DFT results

formula; space group; case; theory; remark; formation energy [eV per atom]; lab value
Sn2Ge3Si3; Amm2, #38; -; SCAN+rVV10; -; 0.12; -
MoIr5Si4; P4/mmm; -; DFT (PBEsol); -; -0.42; -
barium zinc silicide BaZn2Si; Cmcm, #63; -; DFT (PBEsol); -; -0.24; -
GeSiO4; Cc, #9; -; AM05; doubtful: it includes the strain energy of another functional's geometry; -2.19; -
Sr-Rh-Zn compound Sr2RhZn; R3m, #160; -; SevenNet-l3i5 (machine-learned potential); -; -0.46; -
lanthanum palladium gold oxide La2PdAuO6; R-3, #148; -; DFT (PBEsol); -; -1.88; -
Ni-Pt-Al compound Ni4PtAl5; P4/mmm, #123; -; DFT (PBEsol); -; -0.73; -
scandium silver sulfide ScAgS2; P3m1, #156; -; MS-PBEl; -; -1.23; -
lanthanum erbium lithium silicide LaErLi2Si2; P-3m1, #164; -; r2SCAN meta-GGA; -; -0.68; -
palladium silicide PdSi2; I4/mmm, #139; -; RPA@r2SCAN; -; 0.14; -
rock-salt niobium monocarbide; Fm-3m, #225; -; DFT (PBEsol); -; -0.64; formation enthalpy = -140.6 kJ/mol, or -0.7286 eV/atom (fcc, 298 K)
Mo-Co compound Mo5Co; C2/m, #12; -; HSE06 hybrid DFT; doubtful: it includes the strain energy of another functional's geometry; 0.49; -
AuCuSb; F-43m; -; optB88-vdW; -; 0.20; -
La-Cu-In compound LaCuIn; P63/mmc, #194; -; r2SCAN meta-GGA; doubtful: the cell's symmetry or starting geometry may have kept it from a lower structure; -0.40; -
Ta2Pd2GeSi; Pmc21, #26; -; MACE-MPA-0 (machine-learned potential); -; -0.52; -
iron tin silicide Fe6SnSi; P4/mmm, #123; spins ferromagnetic; DFT (PBEsol); -; -0.15; -